First-principles data

According to r2SCAN on r2SCAN+rVV10 geometries, an O atom (in C2H5O; bonded to C, and to 3 Zn of the surface) of the adsorbed product of the step OH* + EtOH → OEt* + H2O on hydroxylated wurtzite ZnO(0001), with 5.6 bridging OH per nm² (coverage 0.92 per nm²) (remark: the slab has an unscreened polarization field; the product may have lower forms) has a Bader charge of O (ground state) of -1.21 e, a Bader charge of O (with the core hole, counting its charge) of -0.74 e and an adsorbate's gain of Bader electrons with the core hole (which overstates the charge transfer) of 0.29. According to r2SCAN on r2SCAN+rVV10 geometries, a surface O atom (bonded to Ga, and to Si of the adsorbate; 1.2 Å above the adsorbate-free surface's top heavy atom) beside reacted Si2Cl6 (split into Cl4Si2 (on O) and 2 × Cl (on Ga)) on bare β-Ga2O3(010) (coverage 0.73 per nm²) (remark: the surface is metastable, as it has a lower form; other products may be lower) has a Bader charge of O (ground state) of -1.45 e and a Bader charge of O (with the core hole, counting its charge) of -0.84 e. According to r2SCAN meta-GGA, Ag on Ti's site in rutile TiO2 in P42/mnm (charge -3, atom: O with 2 Ti at 1.82 to 1.85 Å and 1 Ag at 2.27 Å, 2.3 Å from the defect) has a Bader charge of O (ground state) of -1.08 e and a change in the Bader charge of O (from the perfect crystal) of 0.09 e. At the r2SCAN on r2SCAN+rVV10 geometries level, a surface O atom (bonded to 3 Hf, and to Ga of the adsorbate; 1.7 Å below the adsorbate-free surface's top heavy atom) beside the adsorbed product of the step O-H* + O-Ga(OH)2* → (O)2Ga(OH)* + H2O (earlier: GaMe3 binds at O-H and loses Me as CH4, then H2O replaces the grafted group's Me with OH, releasing CH4 (twice)) on hydroxylated monoclinic HfO2(-111), with 2.3 terminal OH and 2.3 bridging OH per nm² (coverage 0.76 per nm²) (remark: the product may have lower forms) shows a Bader charge of O (ground state) of -1.35 e and a Bader charge of O (with the core hole, counting its charge) of -0.83 e. At the r2SCAN on r2SCAN+rVV10 geometries level, a surface O atom (bonded to H and Si, and to Si of the adsorbate; donating an H bond to O; 0.1 Å above the adsorbate-free surface's top heavy atom) beside intact adsorbed SiCl2 on hydroxylated α-quartz SiO$_{2}$(0001) (9.7 geminal OH/nm²) (coverage 0.70 per nm²) shows a Bader charge of O (ground state) of -1.55 e and a Bader charge of O (with the core hole, counting its charge) of -0.96 e. At the r2SCAN on r2SCAN+rVV10 geometries level, a surface O atom (bonded to 3 Zr, and to Si of the adsorbate; 0.7 Å below the adsorbate-free surface's top heavy atom) beside intact adsorbed SiCl4 on hydroxylated monoclinic ZrO2(-111), with 4.5 bridging OH per nm² (coverage 0.75 per nm²) (remark: partly dissociated, with a bond stretched by over 18%; a bond of the surface opens) shows a Bader charge of O (ground state) of -1.50 e and a Bader charge of O (with the core hole, counting its charge) of -0.91 e. According to r2SCAN meta-GGA, a La–Ti defect pair (La$_{Hf}$–Ti$_{Hf}$) in ordered Hf$_{0.5}$Zr$_{0.5}$O$_{2}$ in No. 7 (polar orthorhombic phase, Hf and Zr in alternate (001) planes, charge -1) has a Bader charge of O (one atom 4.2 Å from the defect's centre) of -1.33 e and a Bader charge of O (one atom 4.3 Å from the defect's centre) of -1.33 e. At the r2SCAN on r2SCAN+rVV10 geometries level, a surface O atom (bonded to 2 La, and to Zr of the adsorbate; 0.2 Å below the adsorbate-free surface's top heavy atom; one of 2 alike) beside the adsorbed product of the step O-H* + O-Zr(NEtMe)3* → (O)2Zr(NEtMe)2* + HNEtMe (earlier: Zr(NEtMe)4 binds at O-H and loses NEtMe as HNEtMe) on hydroxylated hexagonal La$_{2}$O$_{3}$(0001) surface at a coverage of 10.0 OH nm⁻² (coverage 0.83 per nm²) (remark: one of several forms of this termination; the surface is metastable, as it has a lower form; the product may have lower forms) shows a Bader charge of O (ground state) of -1.31 e and a range of the initial-state O 1s shifts over the like atoms (highest less lowest) of 0.21 eV.